At the RPBE//rev-vdW-DF2 level, the reaction RuCl2(CO)3(g) + O3(g) → Ru(s) + 3 CO2(g) + Cl2(g) (remark: this method missed its lab check, putting depositions too far uphill) shows a ΔE_rxn (electronic) of -6.79 eV, a reaction free energy at 200 °C with each gas at 1 bar of -7.71 eV, a reaction free energy at 300 °C with each gas at 1 bar of -7.91 eV and a reaction free energy at 400 °C with each gas at 1 bar of -8.11 eV.